DFT results

1. intermetallic Sr$_2$Pd$_3$Au [R-3m, no. 166], 197Au Mössbauer resonance: DFT-r2SCAN Au quadrupole splitting -3.47 mm/s, principal EFG component V$_{zz}$ at the Au site -32.7 ×10²¹ V/m², Au quadrupolar asymmetry parameter η$_Q$ 0.00
2. potassium gold iodide (KAuI$_6$) [P-1, no. 2], 197Au Mössbauer resonance: r²SCAN+rVV10 Au quadrupole splitting 1.47 mm/s, principal EFG component V$_{zz}$ at the Au site 13.4 ×10²¹ V/m², Au quadrupolar asymmetry parameter η$_Q$ 0.49
3. magnesium iridium zinc silicide (MgIrZnSi) [P6$_3$mc, no. 186], 193Ir Mössbauer resonance: DFT-r2SCAN Ir quadrupole splitting -0.64 mm/s, principal EFG component V$_{zz}$ at the Ir site -4.13 ×10²¹ V/m², Ir quadrupolar asymmetry parameter η$_Q$ 0.00
4. LaNiAu [C2/m], 197Au Mössbauer spectrum: DFT-r2SCAN Au quadrupole splitting 3.69 mm/s, principal EFG component V$_{zz}$ at the Au site 30.7 ×10²¹ V/m², Au quadrupolar asymmetry parameter η$_Q$ 0.93